Crystal & Space group & System & Theory & Result \\
\hline
Co$_6$Pd & P-3m1, #164 & - & rVV10 & N(E) within ~0.4 eV of E$_F$ 1.020 states/eV per atom; spin polarisation of the electronic states near the Fermi level -59.39 %; maximum site-projected spin moment 1.779 μB \\
ordered Sn$_{0.25}$Ge$_{0.75}$ & I-42d, #122 & neutral Sn vacancy, 32-atom host supercell & DFT (LDA) & N(E) within ~0.4 eV of E$_F$ 0.210 states/eV per atom \\
Ti$_2$Pt$_2$Se$_7$Te & Pm, #6 & - & DFT-r2SCAN & N(E) within ~0.4 eV of E$_F$ 0.338 states/eV per atom \\
LuCu2O4 & I41/a & neutral Cu vacancy, 28-atom cell & DFT-PBEsol & N(E) within ~0.4 eV of E$_F$ 0.307 states/eV per atom; spin polarisation of the electronic states near the Fermi level 8.25 %; total magnetic moment per cell 0.652 μB; maximum site-projected spin moment 0.202 μB \\